1. bare Ir(111) slab, surface Ir atom (bonded to 9 Ir, and to Cl and W of the adsorbate; 0.1 Å above the adsorbate-free surface's top heavy atom; one of 2 alike) beside the adsorbed product of the step WCl4* → WCl3* + Cl* (earlier: WCl5 dissociates at its bond to Cl), coverage 0.98 per nm²: PBEsol ΔSCF on r²SCAN+rVV10 geometries (remark: its lab check passed, but had no case like this; the product may have lower forms) binding energy of the Ir 4f7/2 photoemission line (zero at the Fermi level, calibrated using one measured line) 60.53 eV, E_B(Ir 4f7/2) − E_B(substrate Ir 4f7/2) -0.28 eV